First-principles data

reaction Ru(cymene)(chd)(g) + 21 H2(g) → Ru(s) + 16 CH4(g), chd: 1,3-cyclohexadiene, cymene: p-cymene by rev-vdW-DF2 (remark: this method missed its lab check, putting depositions too far uphill) → ZPE-uncorrected reaction energy (electronic energies only) -15.88 eV, Gibbs reaction energy at 200 °C, all gases at 1 bar each -10.60 eV, Gibbs reaction energy at 300 °C, all gases at 1 bar each -10.12 eV, Gibbs reaction energy at 400 °C, all gases at 1 bar each -9.57 eV